Calculated properties

According to r2SCAN+SOC, Ga_{Mg}⁰ (12-fold site) in Mg4CuGa (space group C2/c) (supercell size: 24 atoms) has a mean density of states in a window of roughly ±0.4 eV centred on EF of 0.338 states/eV per atom.
According to PBEsol+DMFT, ZrNb4CrC6 (space group P2/m) (remark: not the ground state) has a largest long-lived d-shell local moment in the paramagnetic state of 1.888 μB and a largest unscreened (instantaneous) d-shell local moment of 2.546 μB.
At the AM05 level, VH4O2ICl (space group Cm) (remark: not the ground state) shows a volume of 14.9 Å^3/atom.
At the HSE level, a (001) thin film of Ru2Co3 (thickness ≈ 13 Å, indexed as {110} in the underlying cubic cell, Ir substituted for the outermost Ru) shows a theoretical bandgap of 0.00 eV.
At the HSE level, a (110)-oriented surface of TaMn2Ge (space group Fm-3m) (4.2 Å slab) shows a work function of 4.33 eV.
According to HSE, a (100)-oriented surface of CoPdP (space group P4/nmm) (7.1 Å slab) has a work function of 4.81 eV.
At the HSE06+D3(BJ) level, Nb_{Te} (6-fold site) in β-As2Te3 (space group R-3m) (1 in every 21 substituted) (remark: doubtful: it includes the strain energy of another functional's geometry) shows a substitution energy E_sub of 0.88 eV.
At the HSE level, a (001) film of RhPtPd4 (about 13 Å thick (on the ordered crystal's own axes), with Ni for the outermost Pd) shows a net magnetic moment μ of 0.69 Bohr magnetons per atom.
At the BLYP+D3 level, AlPS4 (space group C2/m) (remark: doubtful: it includes the strain energy of another functional's geometry) shows an E_form of -0.74 eV/atom.
According to DFT-LDA, Ru4Cu3Al7 (space group P4/mmm) (remark: doubtful: it includes the strain energy of another functional's geometry) has an E_form of -0.52 eV/atom.
At the HSE level, Al substituting for Pt in RhPtSi (space group F-43m) (1 in 8) shows a substitution energy E_sub of 0.59 eV.
According to HSE, a (10-10)-oriented surface of YSc2Al6 (space group P6/mmm) (20.1 Å slab) has a work function of 4.36 eV.
At the PET-OMat-S (machine-learned potential) level, ScAuZnIn (space group F-43m) shows an incompressibility of 83 GPa.
At the r²SCAN level, UNi2As2 (space group P4/nmm) shows a mean density of states in a window of roughly ±0.2 eV centred on EF of 0.625 states/eV per atom, an electron spin polarization in an energy window around EF of 38.14 % and a largest on-site spin moment of 2.263 μB.
At the GGA-PBEsol level, V6AlSn (space group Pm-3) shows a volume of 14.1 Å^3/atom.
At the GGA-PBEsol level, As_{P}⁰ in Al2PAs (space group R-3m) (32 atoms per supercell, pure elements as reference) shows an E_form of 0.33 eV.